iron monosulfide (P4/nmm, tetragonal) by r2SCAN+rVV10 -> electronic DOS in a window of about ±0.2 eV centered on the Fermi energy 0.449 states/eV per atom, average band velocity magnitude at E$_{F}$ 3.607 10⁵ m/s
marcasite-type nickel diantimonide (010) surface, slab thickness = 12.5 Å by DFT-r2SCAN -> electronic DOS in a window of about ±0.2 eV centered on the Fermi energy 0.505 states/eV per atom
AuCuIn4 (I422), (100) surface, 13.6 Å film by vdW-DF-cx (remark: doubtful) -> electronic DOS in a window of about ±0.2 eV centered on the Fermi energy 0.461 states/eV per atom
molybdenum tetraboride (110) surface (Immm, orthorhombic), slab thickness = 10.1 Å by DFT-PBEsol -> electronic DOS in a window of about ±0.2 eV centered on the Fermi energy 0.242 states/eV per atom
HfSbCl (P3m1), sheet, 3 layers by DFT (LDA) -> electronic DOS in a window of about ±0.2 eV centered on the Fermi energy 0.549 states/eV per atom
CaCO (I4mm, tetragonal) by DFT-PBE -> electronic DOS in a window of about ±0.2 eV centered on the Fermi energy 0.465 states/eV per atom, average band velocity magnitude at E$_{F}$ 4.567 10⁵ m/s
CsCl-type ZnTm (110) surface, slab thickness = 4.9 Å by DFT (LDA) -> electronic DOS in a window of about ±0.2 eV centered on the Fermi energy 5.396 states/eV per atom, spin polarisation of the electronic states near the Fermi level -85.66 %, highest spin magnetic moment among all atomic sites 1.159 μB
ordered Hf$_{0.2}$Zr$_{0.8}$Se$_{2}$ (0001) surface (R$\bar{3}$m, rhombohedral), slab thickness = 15.0 Å by DFT-PBE -> electronic DOS in a window of about ±0.2 eV centered on the Fermi energy 0.259 states/eV per atom
HfSTe (P3m1, trigonal), atomically thin sheet, 2L by LDA (VWN) -> electronic DOS in a window of about ±0.2 eV centered on the Fermi energy 0.243 states/eV per atom
MoNb (110) surface (I4$_{1}$/amd, tetragonal), slab thickness = 9.0 Å by DFT-PBE (remark: doubtful: the average over energy may be far from the value at the Fermi level itself, and can even change the other way) -> electronic DOS in a window of about ±0.2 eV centered on the Fermi energy 0.860 states/eV per atom
WNbS$_{4}$ (Pmmn, orthorhombic), atomically thin sheet, 1 ML by DFT-PBE -> electronic DOS in a window of about ±0.2 eV centered on the Fermi energy 0.451 states/eV per atom
Al$_{2}$NiRu (P4/mmm, tetragonal) by DFT-r2SCAN -> electronic DOS in a window of about ±0.2 eV centered on the Fermi energy 0.326 states/eV per atom, average band velocity magnitude at E$_{F}$ 5.542 10⁵ m/s
Al$_{4}$TaTi (100) surface (P2/m, monoclinic), slab thickness = 6.0 Å by DFT (LDA) -> electronic DOS in a window of about ±0.2 eV centered on the Fermi energy 0.579 states/eV per atom
ZnLi (001) surface (Fd$\bar{3}$m, cubic), slab thickness = 8.9 Å by DFT (LDA) -> electronic DOS in a window of about ±0.2 eV centered on the Fermi energy 0.386 states/eV per atom
1T-tantalum disulphide (P$\bar{3}$m1, trigonal), atomically thin sheet, 1 ML by r2SCAN+D3(BJ) -> electronic DOS in a window of about ±0.2 eV centered on the Fermi energy 0.509 states/eV per atom
anti-rutile dititanium nitride (001) surface, slab thickness = 4.6 Å by DFT-PBE -> electronic DOS in a window of about ±0.2 eV centered on the Fermi energy 1.078 states/eV per atom
MoW$_{6}$ (R$\bar{3}$, rhombohedral) by DFT-PBE -> electronic DOS in a window of about ±0.2 eV centered on the Fermi energy 0.456 states/eV per atom
TaScB$_{2}$ (100) surface (Pmn2$_{1}$, orthorhombic), slab thickness = 4.7 Å by DFT-PBEsol -> electronic DOS in a window of about ±0.2 eV centered on the Fermi energy 0.550 states/eV per atom
NiPtGe (100) surface (Pmmn, orthorhombic), slab thickness = 4.2 Å by vdW-DF-C09 (remark: doubtful) -> electronic DOS in a window of about ±0.2 eV centered on the Fermi energy 0.611 states/eV per atom
SrPtIn2 (Cmcm) by DFT-PBEsol -> electronic DOS in a window of about ±0.2 eV centered on the Fermi energy 0.432 states/eV per atom
rock-salt tantalum(IV) carbide (110) surface, slab thickness = 11.0 Å by DFT-PBEsol -> electronic DOS in a window of about ±0.2 eV centered on the Fermi energy 0.368 states/eV per atom
Co$_{2}$Mn (0001) surface (P$\bar{3}$m1, trigonal), slab thickness = 17.6 Å by DFT-r2SCAN (remark: doubtful) -> electronic DOS in a window of about ±0.2 eV centered on the Fermi energy 1.465 states/eV per atom
TiCoSi (Pnma), (100) surface, 12.1 Å film by DFT-PBEsol -> electronic DOS in a window of about ±0.2 eV centered on the Fermi energy 0.919 states/eV per atom
ordered Hf$_{0.5}$Zr$_{0.5}$N (010) surface (C2/m, monoclinic), slab thickness = 6.5 Å by DFT-r2SCAN -> electronic DOS in a window of about ±0.2 eV centered on the Fermi energy 0.426 states/eV per atom
ZrTa$_{2}$N$_{3}$ (10$\bar{1}$0) surface (P$\bar{6}$2m, hexagonal), slab thickness = 18.3 Å by optB88-vdW -> electronic DOS in a window of about ±0.2 eV centered on the Fermi energy 0.350 states/eV per atom
Si$_{5}$CGe$_{4}$ (R3m, rhombohedral) by DFT-PBEsol -> electronic DOS in a window of about ±0.2 eV centered on the Fermi energy 0.091 states/eV per atom
ordered W$_{0.5}$Mo$_{0.5}$ (001) surface (P2$_{1}$/m, monoclinic), slab thickness = 5.1 Å by DFT-r2SCAN -> electronic DOS in a window of about ±0.2 eV centered on the Fermi energy 0.954 states/eV per atom
Co$_{2}$CaAs$_{2}$, film, in (101) orientation,, approximately 11 Å thick, indexed in the unit cell of the ordered structure by DFT-r2SCAN -> electronic DOS in a window of about ±0.2 eV centered on the Fermi energy 0.646 states/eV per atom, spin polarisation of the electronic states near the Fermi level -3.74 %, highest spin magnetic moment among all atomic sites 0.943 μB
VTiO$_{4}$ (010) surface (Cmmm, orthorhombic), slab thickness = 13.0 Å by AM05 -> electronic DOS in a window of about ±0.2 eV centered on the Fermi energy 0.386 states/eV per atom, spin polarisation of the electronic states near the Fermi level 99.42 %, highest spin magnetic moment among all atomic sites 1.053 μB
B11 TiAg (P4/nmm) by RPBE -> electronic DOS in a window of about ±0.2 eV centered on the Fermi energy 0.442 states/eV per atom, average band velocity magnitude at E$_{F}$ 4.120 10⁵ m/s
TaN (P-62m) by DFT-PBE -> electronic DOS in a window of about ±0.2 eV centered on the Fermi energy 0.097 states/eV per atom
YGa2 (P6/mmm), (11-20) surface, 10.6 Å film by DFT-PBEsol -> electronic DOS in a window of about ±0.2 eV centered on the Fermi energy 0.716 states/eV per atom